First-principles data

Task: estimate the LAK result for hafnium (Hf) (Fm-3m, no. 225).
Answer: elastic Debye temperature 247.2 K
Experiment gives Hf (phase not stated) a Debye temperature of 252 K (low temperature limit).

Task: estimate the PBE result for delafossite AuAlO2 (R-3m, no. 166).
Answer: elastic Debye temperature 412.6 K

Task: estimate the PET-OMAD-S+D3(BJ) (machine-learned potential) result for layered hexagonal aluminum nitride (initial symmetry P63/mmc).
Answer: elastic Debye temperature 914.2 K
In the lab, AlN (wurtzite, P63mc) shows a Debye temperature of 950 K (0 K, calorimetric).

Task: estimate the PET-OMAD-S+D3(BJ) (machine-learned potential) result for In2Ga3P3As2 (Cm, no. 8).
Answer: elastic Debye temperature 307.9 K

Task: estimate the WC result for CaAl2C2 (P2/m, no. 10).
Answer: elastic Debye temperature 618.9 K

Q: What does MACE-MPA-0 (machine-learned potential) give for CaZnO2 (R-3m)?
A: The elastic Debye temperature is 391.1 K.

Task: estimate the MACE-MPA-0 (machine-learned potential) result for Ga2AlAs3 (I-4m2).
Answer: elastic Debye temperature 315.0 K

Task: estimate the PET-OMAD-S+D3(BJ) (machine-learned potential) result for ordered AlP0.6As0.4 (Imm2, no. 44).
Answer: elastic Debye temperature 437.4 K

Q: What does PBEsol give for MgZnPI (P3m1, no. 156)?
A: The elastic Debye temperature is 192.4 K.

Q: What does PBE give for Sc2AlN3 (R3, no. 146)?
A: The elastic Debye temperature is 593.8 K.

Task: estimate the SevenNet-l3i5 (machine-learned potential) result for LuY (R-3m, no. 166).
Answer: elastic Debye temperature 155.4 K

Task: estimate the GFN1-xTB (tight binding) result for Al4NPAs2 (Cm).
Answer: elastic Debye temperature 390.2 K